Simulation summary

r2SCAN ΔSCF gives a silicon atom occupying a gallium lattice site (Si_Ga) in InGaZnO4 (space group P2/m) (Ga and Zn ordered in rows, charge +1, atom: O with 1 Si at 1.67 Å, 1 Ga at 2.00 Å and 1 Zn at 2.10 Å, 1.7 Å from the defect) (remark: such values missed their lab check) an O 1s binding energy shift with respect to the corresponding site in the pristine bulk of 1.05 eV, an O 1s binding energy minus its site-averaged value in the defect-free lattice of 1.32 eV, an initial-state component of the oxygen 1s XPS chemical shift, referenced to the same crystallographic site in the defect-free host of 0.73 eV and a final-state term of the O 1s CLS (referenced to the equivalent site in the defect-free bulk) of 0.32 eV.